Hf2 N2 O1 (100) (C2/m), 4.4 Å thick film by r2SCAN meta-GGA -> ionization energy 5.04 eV
Bi1 Co1 Ti1 (110) (F-43m), 6.3 Å thick film by DFT-LDA -> ionization energy 4.41 eV
O4 Si1 Sn1 (010) (Cmmm), 9.7 Å thick film by LAK -> ionization energy 7.27 eV
tin monoxide (Pmn21), nanosheet, 1L by DFT-LDA (remark: doubtful: it relaxed to a cell whose proportions differ from the given one's by over 8%) -> ionization energy 5.64 eV; vs experimental value: SnO (P4/nmm): ionisation energy 4.65 eV (film, p-type, measured in air, photoelectron spectroscopy in air)
ferroelectric lithium niobate (11-20), 7.7 Å thick film by DFT (PBEsol) -> ionization energy 7.21 eV
scandium aluminate (11-20) (R3c), 10.2 Å thick film by DFT (PBEsol) -> ionization energy 6.74 eV
BN, sheet by HSE06@PBE -> ionization energy 6.70 eV
hafnium titanate (100) (C2), 7.3 Å thick film by DFT (PBEsol) -> ionization energy 7.72 eV
LiBO2 (P21/c), (010) surface, 10.9 Å film by AM05 -> ionization energy 6.40 eV
tetragonal scheelite KO4I (001), 6.5 Å thick film by DFT (PBE) -> ionization energy 7.79 eV
β-GaSe (P63/mmc), sheet, 1 layer by HSE06@PBE -> ionization energy 6.33 eV; vs experimental value: GaSe (phase not stated): ionisation energy 5.4 eV
beta-germanium nitride (0001), 4.6 Å thick film by HSE06@PBE -> ionization energy 6.91 eV
Br1 P1 Ti1 (P3m1), nanosheet, 2L by r2SCAN+D3(BJ) (remark: doubtful) -> ionization energy 5.15 eV
tungsten ditelluride, Se_Te in a sheet, 1 out of 24 by HSEsol -> ionization energy 5.14 eV
tetragonal rutile tin dioxide (100), 12.1 Å thick film by DFT (PBE) -> ionization energy 7.96 eV; vs experimental value: SnO2 (P42/mnm): ionisation energy 7.9 eV (valence band maximum relative to vacuum)
InGaSe2 (Cm), sheet, 1 layer by PBE+D3(BJ) (remark: doubtful) -> ionization energy 5.84 eV